Task: estimate the PBE0-D3(BJ)//ωB97X-D3(BJ) result for the gas-phase ligand transfer Pt(CH₃)₂(1,5-cod) + SiCl₄ → Pt(CH₃)(1,5-cod)Cl + SiCl₃CH₃ (cod: 1,5-cyclooctadiene) (remark: not checked against measurements).
Answer: enthalpy change from reactants to products at 298 K -55.2 kJ mol⁻¹

Q: What does rev-vdW-DF2 give for Ni/graphene (single adatom) at 3% biaxial tension (remark: the same calculation in r2SCAN+rVV10 missed its lab check on barriers)?
A: The minimum activation energy for surface diffusion by hopping is 0.266 eV.

Task: estimate the LC-ωPBE-D3(BJ)/SMD//B3LYP-D4 result for the Zn-O bond-breaking step in the etching of In, Ga, Zn or Sn oxide (e.g. IGZO or ITO, modeled by the Zn(OH)(H₂O)₂-OZn(OH)(H₂O)₂ cluster) by aqueous H₂PO₄⁻ (plus 3 explicit H2O, etchant conc. 1 M, route beginning with attachment of the incoming group to the metal) (remark: this method missed its lab check; the metal has fewer neighbors than in many solids, so may react far more easily than its film; the metal may hold too few waters; ωB97M-V's barriers on metals are below measured ones; forms with a further bridge, which can be much lower, were left out).
Answer: effective activation Gibbs energy at 25 °C (maximum rise above the lowest preceding minimum, reactants included) 19.3 kJ mol⁻¹ and per-bond log10 TST rate (rate in s⁻¹) for 1 M etchant at T = 25 °C 9.4

Q: What does DFT-PBEsol give for Sbᵢ migration in α-quartz germanium(IV) oxide (path: the lowest for long-range travel along one line, charge +3) (remark: not checked against measurements)?
A: The migration energy is 0.80 eV.

Task: estimate the optB86b-vdW on r²SCAN geometries result for dissolved Nb in TiN (Fm-3m) (rich limits set by the pure elements or spontaneous vacancies, ignoring other compounds) (remark: not checked against measurements; this route is in doubt).
Answer: equilibrium interstitial diffusion activation energy Q in the Ti-rich limit, measured from its lowest-energy site 11.31 eV and equilibrium interstitial diffusion activation energy Q in the N-rich limit, measured from its lowest-energy site 13.83 eV

Q: What does DFT-PBEsol give for TaN (tantalum(III) nitride) (P6̄2m, hexagonal) (ε-phase, shear system (011̄0)[0001], fully relaxed except for the applied shear stress) (remark: not checked against measurements; in r2SCAN an instability sets in before the peak)?
A: The shear strain (engineering) at peak stress is 24.5 %.

Task: estimate the harmonic transition-state theory on r²SCAN+rVV10//rev-vdW-DF2 result for the reaction H2* + Cl* → HCl* + H* on Al-terminated RuAl(100) precovered with 5.6 Cl per nm² (simulation cell of 1.07 nm² in the surface plane) (remark: the same calculation in rev-vdW-DF2 missed its lab check on clean surfaces' barriers; the search may have missed a lower arrangement of the layer).
Answer: log10 of the forward rate constant in s⁻¹ at 200 °C, per site at unit coverages -0.1, log10 of the forward rate constant in s⁻¹ at 300 °C, per site at unit coverages 2.0 and log10 of the forward rate constant in s⁻¹ at 400 °C, per site at unit coverages 3.6

Task: estimate the HSE06 on r²SCAN geometries result for an O atom (bonded to 2 In and 1 Ga; 2.47 Å from the defect) at an O vacancy (charge +2; the missing O was bonded to 2 In and 1 Ga; nearest metals In at 2.2 Å, In at 2.3 Å, Ga at 2.8 Å, Ga at 3.3 Å and Ga at 3.5 Å) in indium gallium oxide (amorphous, 1 In per 2 Ga) (remark: such values missed their lab check; a learned potential made the glass; includes a lasting rearrangement of the glass).
Answer: oxygen-17 quadrupolar coupling C_Q 6.78 MHz

Q: What does hybrid DFT (HSE06) give for amorphous indium zinc oxide (In:Zn = 2:1 in atomic ratio) with interstitial oxygen (at a site where it rests at charge 0 as a peroxide ion, with O bonded to In at 2.16 Å, In at 2.36 Å, In at 2.43 Å, In at 2.57 Å, and O bonded to In at 2.20 Å, In at 2.31 Å, Fermi level at the conduction band minimum, against ½O2) (remark: a learned potential made the glass; not checked against measurements, and a related check on crystals missed; one site in one model)?
A: The energy required to form the defect in charge state -2 is -0.25 eV.

Q: What does r²SCAN on r²SCAN+rVV10 geometries give for a C atom (in C6H18N3Ti; bonded to 3 H and N; one of 6 alike) of the adsorbed product of the step Ti(NMe2)4 → Ti(NMe2)3* + NMe2* on (110) surface of tungsten with a 2×1 superstructure of oxygen in threefold hollows at half-monolayer coverage (surface coverage 0.88 nm⁻²) (remark: the product may have lower forms)?
A: The atoms-in-molecules (AIM) charge on C in the ground state is 0.34 e, the Bader charge of C with the core hole (hole charge included) is -0.79 e, the adsorbate Bader electron gain in the core-hole state (overstates charge transfer) is 0.46 and the highest minus lowest initial-state C 1s core-level shift (CLS) among like atoms is 0.31 eV.

Q: What does DFT (r2SCAN) give for a Ga vacancy near the Al₂SiO₅/GaN(0001) interface (0.8 Å deep in GaN from interface 1, the Ga-polar (0001) face of GaN in contact with Al₂SiO₅, coordinated by 3 N and 1 O) (remark: one site in one model; a metastable level in HSE06; the defect moves or rebonds away from this site; includes a wider rearrangement of the stack; not converged with the cell's size; the same calculation in HSE06 missed its lab check)?
A: The E_t − E_v (+3/+2), GaN is 0.90 eV and the E_t − E_v (+2/+1), GaN is 0.74 eV.

Q: What does DFT (r2SCAN) give for an O atom (bonded to 3 Ga; 3.79 Å from the defect) at interstitial H (charge -1; as H on metal; nearest metals Ga at 1.5 Å, Ga at 2.7 Å, Ga at 2.9 Å, In at 3.2 Å and Ga at 3.3 Å) in amorphous In-Ga oxide (In:Ga = 1:5) (remark: not checked against measurements; a learned potential made the glass; usually not the lowest form at this charge; includes a lasting rearrangement of the glass; without the cell's charged background, about 0.2 eV higher per unit of positive charge; with the core hole its sign may differ)?
A: The initial-state O 1s core-level binding energy shift relative to the O average in the defect-free film is 0.78 eV and the O 1s binding energy shift without final-state effects, relative to the same atom in the absence of the defect is 0.07 eV.

Q: What does RPBE give for a single Mo atom adsorbed at an A-type, square-microfaceted step of Au(111) (remark: the same calculation in r2SCAN+rVV10 missed its lab check on barriers; the adatom is metastable, as it's lower once it enters or rearranges the surface)?
A: The energy barrier for adatom hops across the upper terrace is 0.111 eV, the E_a for hopping along the step foot is 0.503 eV, the step-down diffusion barrier via the hopping mechanism, relative to the upper-edge site is 0.423 eV, the ES barrier for descent by hopping, E_saddle(step) − E_saddle(terrace) is 0.269 eV, the step-descent barrier by exchange, from the upper step edge is 0.001 eV and the Ehrlich–Schwöbel barrier via atomic exchange (saddle-point energy at the step minus that on the terrace) is -0.154 eV.

Q: What does PBEsol on r²SCAN+rVV10 geometries give for a free-standing (010) film of 6 cation layers cut from polar orthorhombic (Pca21) Hf0.5Zr0.5O2 (polar axis c, Hf and Zr in alternate planes, 2×1 cell, bare, doped with 2 Gd for Hf and 1 O vacancy per 53 Å² cell, dopants in the outermost cation layer) (remark: not checked against measurements)?
A: The solution energy relative to bixbyite Gd₂O₃ and monoclinic HfO₂ is -0.121 eV per Gd and the doping-induced shift of the dopant-side vacuum level relative to the far-side vacuum level is -1.63 eV.

Task: estimate the RPBE//r²SCAN+rVV10 result for the reaction Fe(CH3CN)2* + 2 Cl* → Fe vacancy + FeCl2(CH3CN)2(g) at a top Fe atom (originally bonded to 5 Cl) on FeCl₂(101̄4) surface (lateral cell area of 1.50 nm²) (remark: not checked against measurements; includes a rearrangement of the surface; its electronic state is in doubt; the vacancy's form may be peculiar to r2SCAN+rVV10).
Answer: E_des of the etch product -0.58 eV

Task: estimate the DFT (r2SCAN) result for an N vacancy near the interface of SiO2 on the polar faces of GaN (3.2 Å into the GaN from interface 2, the N face, (000-1), of GaN against SiO2, at a site bonded to 4 Ga) (remark: one site in one model; not converged with the cell's size; the same calculation in HSE06 missed its lab check).
Answer: effective correlation energy U_eff at charge state +2 -0.10 eV and effective correlation energy U_eff at charge state +1 2.11 eV

Task: estimate the ωB97X-D3(BJ) result for the reaction of SiI(OCH₃)₃ with HI to form SiI₂(OCH₃)₂ and CH₃OH in the gas phase.
Answer: entropy of the singlet transition state relative to the separated reactants at 298 K and 1 bar -164.2 J/(mol K) and ZPE contribution to ΔH‡ relative to the separated reactants on the singlet surface 17.2 kJ mol⁻¹

Task: estimate the r²SCAN+rVV10//rev-vdW-DF2 result for the elementary step CH₃CH₂I* → CH₃CHI* + H* on CH₂CHCHCH₂-covered Ru(0001) with 2.0 preadsorbed CH₂CHCHCH₂ per nm² (simulation cell of 1.02 nm² in the surface plane) (remark: not checked against measurements; an adsorbed state may be short-lived).
Answer: ΔE_rxn (species adsorbed separately) 1.46 eV

Q: What does LAK on r²SCAN geometries give for a Zn atom (bonded to 3 O; to 4 O without the defect; 1.64 Å from the defect) at an O vacancy (charge 0; the missing O was bonded to 1 In and 2 Zn; nearest metals Zn at 1.6 Å, Zn at 1.6 Å, In at 1.9 Å, Zn at 3.3 Å and Zn at 3.4 Å) in indium zinc oxide (amorphous, 1 In per 2 Zn) (remark: such values missed their lab check; a learned potential made the glass)?
A: The ⁶⁷Zn NMR quadrupolar coupling parameter C_Q is 19.6 MHz.

Task: estimate the rev-vdW-DF2 result for the band of the bend of OH bonded to two Hf (the highest in wavenumber of 5 such; one mode per cell) at the reacting site after the step O-H* + O-HfCl3* → (O)2HfCl2* + HCl (earlier: HfCl4 binds at O-H and loses Cl as HCl) on amorphous HfO2 with 6.7 OH per nm² (1.2 nm² cell) (remark: not checked against measurements; one small patch, and a learned potential made the glass; the product may have lower forms).
Answer: infrared band strength per cell for out-of-plane polarisation 42 km/mol

Q: What does a mean-field microkinetic model on RPBE//rev-vdW-DF2 (worse than guessing on published processes) give for Mo-on-Mo(111) thermal ALD (MoO₂(acac)2 → HCOOH) (doses: 10 Pa for 2 s then 100 Pa for 10 s, with 5 s purges, acac: acetylacetonate) (remark: this model missed its lab check; the precursor already loosens a ligand as it lands; the model has no sink for the precursor's carbon, so any that stays limits growth; a real surface may go on oxidising; no growth of Mo, with solid C favoured; that may be false, as this functional puts deposition too far uphill)?
A: The net Mo gain per ALD cycle at a substrate temperature of 100 °C is 0.00 atoms/nm² and the net Mo gain per ALD cycle at a substrate temperature of 200 °C is -0.0056 atoms/nm².

Task: estimate the r²SCAN on HSE06 geometries result for a nearest-neighbor Fe_Ga–Li_Ga pair in beta-gallium sesquioxide (charge +1, spin 3, on the Ga site with 4 O at a mean 1.84 Å and the Ga site with 6 O at a mean 2.00 Å, about C1 symmetry, nucleus: O with 2 Ga at 1.89 to 2.01 Å and 1 Li at 1.92 Å, 3.54 Å from the atom with the most spin).
Answer: ¹⁷O nuclear quadrupole coupling e²Qq/h -10.6 MHz and spin density integrated over the atom's Voronoi cell 0.738 electrons

Q: What does LAK give for N in place of O in the a-Al₂O₃ stack between TiN(001) electrodes, with an added 5.2 O/nm² (interface 1, a-Al₂O₃ side, 5.3 Å from the electrode's surface plane, site bonded to 3 Al, 8.6×10¹³ /cm²) (remark: one site in one model; the defect moves or rebonds away from this site)?
A: The charge state adopted at the electrode's Fermi energy is 2 e, the Bader electron transfer from the defect to the electrode is 0.74 and the q_B(N), the net Bader charge is -0.83 e.

Task: estimate the HSE06 on r²SCAN geometries result for O_Sb substitutional defect at a 90° Shockley partial with Sb core in GaSb (gallium(III) antimonide) (F4̄3m, cubic) (Burgers vector 1/6⟨112⟩, line along ⟨110⟩, glide plane (111), core structure: glide set, with the double-period reconstruction, one defect per 17.3 Å of line) (remark: not checked against measurements; an electronic state is unsure).
Answer: equilibrium charge state q at the dislocation core for E_F = E_VBM + E_g/2 -1 e, most stable charge state in the bulk with the Fermi level at mid-gap -1 e and Fermi level above the bulk VBM at which the defect in the bulk changes between charge states +1 and -1 0.39 eV